Simulation summary

Within HSE, P_Si near the interface of SiO2 with the polar (0001) and (000-1) faces of 4H-SiC (2.3 Å into the amorphous SiO2 from interface 2, the C face, (000-1), of 4H-SiC against SiO2, at a site bonded to 1 C + 3 O) (remark: one site in one model; its depth differs with its charge) is found to have a net magnetic moment (spin only) in charge state +1 of 0.00 μ_B, a distance from the P atom to its nearest bonded neighbor, O, in the +1 charge state of 1.526 Å and an IAO charge of the P atom, charge state +1 of 2.03 e.